{"compound": "Be2BO3H", "space_group": "#167", "system": "+3% biaxial (0001) strain at constant perpendicular cell length", "method": "GGA-PBEsol", "calculated E_gap [eV]": 5.75}
{"compound": "Hf2S3", "space_group": "C2/m", "method": "SevenNet-0 (machine-learned potential)", "VRH shear modulus G [GPa]": 34.57, "VRH-averaged elastic modulus E [GPa]": 91.97, "polycrystalline Poisson's ratio ν (Hill average)": 0.330, "isotropic aggregate VP [km/s]": 4.231, "transverse elastic wave velocity in the polycrystal [km/s]": 2.131, "θD from the mean sound velocity [K]": 263.1}
{"compound": "PtAu5", "space_group": "P-62m", "system": "-2% uniaxial strain along [1-100]", "method": "r²SCAN", "D(E) averaged from about 0.2 eV below to about 0.2 eV above EF [states/eV per atom]": 0.309, "σ_uniaxial (tensile > 0) [GPa]": -3.335}
{"compound": "PdIr2Si2", "space_group": "P-3m1", "method": "GGA-PBEsol", "average volume per atom [Å³/atom]": 14.3}
{"compound": "Y3RuGa3Ge2", "space_group": "P-62m", "method": "optB88-vdW", "D(E) averaged from about 0.2 eV below to about 0.2 eV above EF [states/eV per atom]": 0.367}
{"compound": "molybdenum zirconium titanium nitride MoZr2TiN2", "space_group": "#38", "method": "GGA-PBEsol", "average volume per atom [Å³/atom]": 13.8}
{"compound": "Ta-Mo-Ir compound Ta4Mo3Ir", "space_group": "#47", "method": "GGA-PBEsol", "ΔHf [eV per atom]": -0.32}
{"compound": "Sr3Sb2O8", "space_group": "#166", "method": "GGA-PBEsol", "average volume per atom [Å³/atom]": 15.7}
{"compound": "sodium silver chloride Na2AgCl", "space_group": "#63", "method": "GAM", "average volume per atom [Å³/atom]": 26.6}
{"compound": "Ta-Mn-Zn compound Ta3Mn8Zn", "space_group": "#156", "method": "r²SCAN", "D(E) averaged from about 0.4 eV below to about 0.4 eV above EF [states/eV per atom]": 0.893, "spin polarization near the Fermi level [%]": 27.33, "maximum atom-resolved spin moment [μB]": 1.913}
{"compound": "Ag-Au-In compound AgAuIn4", "space_group": "#51", "method": "HSE06", "calculated E_gap [eV]": 0.00}
{"compound": "beryllium manganese sulfide BeMnS2", "space_group": "#122", "method": "SevenNet-0 (machine-learned potential)", "average volume per atom [Å³/atom]": 17.6}
{"compound": "Ag4La3SbO4S4", "space_group": "#107", "method": "GGA-PBEsol", "remark": "doubtful", "harmonic average of the effective mass of holes over crystal directions [m_0]": 1.064}
{"compound": "Pd3Ag2Sn", "space_group": "Cmmm", "method": "GGA-PBEsol", "θD from the mean sound velocity [K]": 281.7}
{"compound": "B4SbAsP2", "space_group": "#6", "system": "sheared by +1.5% between the [010] and [001] axes", "method": "M06-2X", "calculated E_gap [eV]": 3.14}
{"compound": "RbPrO2", "space_group": "R-3m", "method": "GGA-PBEsol", "mass per unit volume [g/cm^3]": 5.918, "average nearest-neighbor distance [Å]": 2.518, "unit cell dimension a [Å]": 3.602, "c lattice constant [Å]": 19.36, "average distance from the O site to its 3 nearest neighbors [Å]": 2.380}
{"compound": "Co-Pt compound CoPt5", "space_group": "#12", "system": "16 GPa", "method": "GGA-PBEsol", "average volume per atom [Å³/atom]": 13.7}
{"compound": "titanium niobium phosphide TiNb3P4", "space_group": "#25", "method": "HSE06", "D(E) averaged from about 0.2 eV below to about 0.2 eV above EF [states/eV per atom]": 0.344}
{"compound": "lithium silver gold phosphide Li2AgAuP4", "space_group": "#1", "method": "HSE06", "calculated E_gap [eV]": 0.67}
{"compound": "Ti-Co-Cu-Al compound Ti4CoCu8Al3", "space_group": "#123", "system": "under biaxial strain of +1.6% in the (001) plane", "method": "r²SCAN", "remark": "doubtful", "average volume per atom [Å³/atom]": 13.5}
{"compound": "titanium vanadium niobium oxide TiV2NbO8", "space_group": "#10", "system": "7.5 GPa", "method": "MS-B86bl", "D(E) averaged from about 0.4 eV below to about 0.4 eV above EF [states/eV per atom]": 0.327, "spin polarization near the Fermi level [%]": 93.63, "maximum atom-resolved spin moment [μB]": 1.390}
{"compound": "Mn-Co-Fe-Ni compound Mn3CoFe6Ni6", "space_group": "#107", "system": "[001] axis strained uniaxially by +3%", "method": "HSE06", "net magnetization [μB per atom]": 2.22}
{"compound": "La3IrNi2Pb3", "space_group": "P-62m", "system": "-0.75% biaxial strain in the (0001) plane", "method": "r2SCAN-L", "D(E) averaged from about 0.2 eV below to about 0.2 eV above EF [states/eV per atom]": 0.489}
{"compound": "lanthanum copper sulfide La2Cu2S5", "space_group": "#84", "method": "r²SCAN", "incompressibility [GPa]": 72}
{"compound": "LaTaO4", "space_group": "Cmc21", "system": "+2.25% shear strain between [001] and [100]", "method": "GGA-PBEsol", "average electron effective mass [m_0]": 1.47}
{"compound": "hafnium platinum nickel silicide Hf3Pt2NiSi3", "space_group": "#156", "method": "GGA-PBEsol", "remark": "doubtful", "harmonic average of the effective mass of holes over crystal directions [m_0]": 1.189}
{"compound": "ZrHf2GeO8", "space_group": "#8", "system": "constrained to the ZrTi2GeO8 lattice", "method": "rSCAN", "calculated direct band gap [eV]": 4.860}
{"compound": "Ti-Mn-Mo compound TiMn4Mo5", "space_group": "#123", "method": "PBEsol+SOC", "calculated E_gap [eV]": 0.00}
{"compound": "Ca3Sc2O6", "space_group": "I4/mmm", "method": "GGA-PBEsol", "average electron effective mass [m_0]": 1.49}
{"compound": "magnesium germanide MgGe12", "system": "2D sheet", "method": "PET-OMat-S (machine-learned potential)", "ΔHf [eV per atom]": 0.51}
{"compound": "rubidium lithium bismuth chloride RbLi2BiCl6", "space_group": "#148", "method": "SevenNet-l3i5 (machine-learned potential)", "VRH shear modulus G [GPa]": 6.43, "VRH-averaged elastic modulus E [GPa]": 16.70, "elastic tensor component C11 [GPa]": 28.70, "elastic tensor component C12 [GPa]": 10.80, "elastic tensor component C13 [GPa]": 7.58, "elastic tensor component C33 [GPa]": 19.00}
{"compound": "full-Heusler MnCo2Al", "method": "PBEsol+SOC", "calculated E_gap [eV]": 0.00}